Task: estimate the DD-r2SCAN result for silicon-site technetium (Tc_{Si}) in β-Si3N4 (μ_tot(q = -3) = 2 μB, μ_tot(q = -4) = 3 μB, q = -3 in a metastable atomic configuration) (remark: one charge is never the lowest (negative U); an unsure charge correction; one vibration describes it poorly; such barriers missed their lab check, and real ones can be far lower).
Answer: classical capture barrier from the configuration-coordinate curves (electron capture at charge -3) 2.06 eV, Marcus capture barrier (electron capture at charge -3) 0.45 eV and Marcus capture barrier (hole capture at charge -4) 1.42 eV

Q: What does HSE06 give for the vacancy-silicon pair (V_{O}–Si_{Hf}) in ordered Hf0.5Zr0.5O2 (space group Pc) (O site, CN = 2 Hf + 1 Zr, ⟨d⟩ = 2.11 Å, M = 0 μB (q = +2) and 1 μB (q = +1)) (remark: one charge is never the lowest (negative U); the host also self-traps holes; such barriers missed their lab check, and real ones can be far lower)?
A: The classical capture barrier from the configuration-coordinate curves (hole capture at charge +1) is 2.41 eV and the Marcus capture barrier (hole capture at charge +1) is 1.87 eV.

Task: estimate the HSE06 result for tantalum in an interstitial position (Ta_{i}) in wurtzite GaN (space group P63mc) (μ_tot(q = +2) = 1 μB, μ_tot(q = +1) = 0 μB, q = +2 in a metastable atomic configuration) (remark: the same atoms are lower as another defect; such barriers missed their lab check, and real ones can be far lower).
Answer: classical capture barrier from the configuration-coordinate curves (electron capture at charge +2) 0.14 eV and Marcus capture barrier (electron capture at charge +2) 0.08 eV

Task: estimate the r2SCAN result for interstitial Ta in alpha-Al2O3 (space group R-3c) (net spin 1 μB at charge +2 and 2 μB at charge +1) (remark: one charge is never the lowest (negative U); such barriers missed their lab check, and real ones can be far lower).
Answer: classical capture barrier from the configuration-coordinate curves (electron capture at charge +2) 0.65 eV and Marcus capture barrier (electron capture at charge +2) 0.63 eV

Task: estimate the DD-r2SCAN result for the fluorine-barium pair (F_{O}–Ba_{Hf}) in monoclinic HfO2 (O site with Hf coordination number 3 and average bond distance 2.08 Å, supercell moment 0 μB for charge +1, 1 μB for charge 0) (remark: one charge is never the lowest (negative U); the host also self-traps holes; from an extrapolated curve; such barriers missed their lab check, and real ones can be far lower).
Answer: classical capture barrier from the configuration-coordinate curves (hole capture at charge 0) 0.11 eV and Marcus capture barrier (hole capture at charge 0) 0.20 eV

Task: estimate the DD-r2SCAN result for titanium-site iron (Fe_{Ti}) in anatase TiO2 (total magnetic moment 4 μB for q = +2 and 3 μB for q = +1) (remark: the same atoms are lower as another defect; the spin is unsure; the carrier changes its orbital on the way; the host also self-traps holes; from an extrapolated curve; such barriers missed their lab check, and real ones can be far lower).
Answer: classical capture barrier from the configuration-coordinate curves (hole capture at charge +1) 0.00 eV

Task: estimate the HISS result for the oxygen-aluminum pair (O_{i}–Al_{Si}) in Si-I (total magnetic moment 0 μB for q = +1 and 1 μB for q = 0) (remark: one charge is never the lowest (negative U); one vibration describes it poorly; such barriers missed their lab check, and real ones can be far lower).
Answer: classical capture barrier from the configuration-coordinate curves (hole capture at charge 0) 0.24 eV